Simulation summary

Formula; Symmetry; Case; Theory; Result
Hf4NbCN4; Cm, #8; neutral O_i center, 30-atom cell; optB88-vdW; DOS near E_F (about ±0.4 eV) 0.262 states/eV per atom
Sc3Hf2NbN6; C2/m, #12; -; DFT (PBEsol); "DOS near E_F (about ±0.4 eV) 0.289 states/eV per atom; polycrystalline shear modulus in the Voigt-Reuss-Hill approximation 177.2 GPa; Young's modulus E in the Hill approximation 431.0 GPa; ν_H 0.216; polycrystalline longitudinal sound velocity 7.648 km s⁻¹; transverse acoustic velocity v_T in polycrystalline form 4.601 km s⁻¹"
Nb12MoAl3; Pmmm; Hg substituting for Al (site 1 of 2), 1 in 6; optB86b-vdW; DOS near E_F (about ±0.4 eV) 0.988 states/eV per atom
USn3; P4/mmm; neutral U vacancy, 32-atom cell; DFT (PBEsol); "DOS near E_F (about ±0.4 eV) 1.547 states/eV per atom; spin polarization around the Fermi energy 10.38 %; maximum local spin moment 1.979 μB"
antiperovskite La3InO; Pm-3m; Cd substituting for In, 1 in 8; DFT (PBEsol); DOS near E_F (about ±0.4 eV) 0.692 states/eV per atom
V2Rh9Al; P4/mmm; -; DFT-LDA; DOS near E_F (about ±0.4 eV) 0.842 states/eV per atom
La2Cu2O5; P4_2/m, #84; Zr_La center, 1 in 8; WC; DOS near E_F (about ±0.4 eV) 0.362 states/eV per atom
BaCa3Ir; R-3m, #166; -; DFT (PBEsol); DOS near E_F (about ±0.4 eV) 0.778 states/eV per atom
Zr3InN2; P6_3/mmc, #194; C_N center, 1 in 12; DFT (PBEsol); DOS near E_F (about ±0.4 eV) 0.467 states/eV per atom
CuIn4AlO8; F-43m, #216; -; DFT (PBEsol); "DOS near E_F (about ±0.4 eV) 0.430 states/eV per atom; spin polarization around the Fermi energy -21.32 %; maximum local spin moment 0.172 μB"
GeSi7; R-3m, #166; As_Si center (next to 6 Si), 1 in 28; GFN1-xTB (tight binding); DOS near E_F (about ±0.4 eV) 0.709 states/eV per atom
La8Rh3Co; R-3m, #166; neutral Co_Rh center, 24-atom cell; HSE06 hybrid DFT; DOS near E_F (about ±0.4 eV) 0.795 states/eV per atom